LAK predicts that CaLi2I4 (C2/m, monoclinic) (remark: doubtful: it includes the strain energy of another functional's geometry) has a ΔEf of -1.69 eV atom⁻¹. HSE06 predicts that SnCuPd4 (C2/m, monoclinic) (remark: doubtful: it includes the strain energy of another functional's geometry) has a ΔEf of -0.49 eV atom⁻¹. r2SCAN gives Ga2PdRhLa (P4/nmm, tetragonal) a ΔEf of -0.90 eV atom⁻¹. HSE06 predicts that IrFe5 (Cmmm, orthorhombic) (remark: doubtful: it includes the strain energy of another functional's geometry) has a ΔEf of -0.13 eV atom⁻¹. r2SCAN+D3(BJ) predicts that an atomically thin sheet of ZrHf2Se4Te2 (Cm, monoclinic) (1 layer) has a ΔEf of -1.29 eV atom⁻¹. rev-vdW-DF2 predicts that BaSrGeS4 (P21/m) (remark: doubtful: it includes the strain energy of another functional's geometry) has a ΔEf of -1.59 eV atom⁻¹. PBEsol predicts that InAuNi2Sb (P3m1, trigonal) has a ΔEf of -0.19 eV atom⁻¹. HSE06 predicts that Nb2VAlO8 (Cm, monoclinic) has a ΔEf of -2.94 eV atom⁻¹.